WSi2 (space group I4/mmm), aluminum-on-tungsten substitution (Al_W) | PBEsol + defect scattering theory (remark: not checked against measurements; only the initial slope, as a whole at.% may add far less; may not be converged with the cell's size; spin-orbit coupling would change it) | direction-averaged residual resistivity per atomic percent in the dilute limit 121 μΩ cm per at.%
ZrSi2 (space group Cmcm), interstitial zirconium (Zr_i) | PBEsol + defect scattering theory (remark: not checked against measurements; a host atom left its site as it relaxed) | direction-averaged residual resistivity per atomic percent in the dilute limit 60.7 μΩ cm per at.%
Al3Ti (space group I4/mmm), cobalt-on-aluminum substitution (Co_Al), Al 4d site, D0_22 structure | r²SCAN + defect scattering theory (remark: not checked against measurements; it's magnetic in only some functionals) | direction-averaged residual resistivity per atomic percent in the dilute limit 24.5 μΩ cm per at.% | a-axis residual resistivity per atomic percent in the dilute limit 23.5 μΩ cm per at.% | residual resistivity increase per at.% of defects along [001], dilute limit 26.5 μΩ cm per at.%
Al3Ir (space group P6_3/mmc), iridium antisite on the aluminum site (Ir_Al), Wyckoff position 2b (Al) | LAK + defect scattering theory (remark: not checked against measurements; the lattice has imaginary phonons in one or more functionals) | direction-averaged residual resistivity per atomic percent in the dilute limit 116 μΩ cm per at.%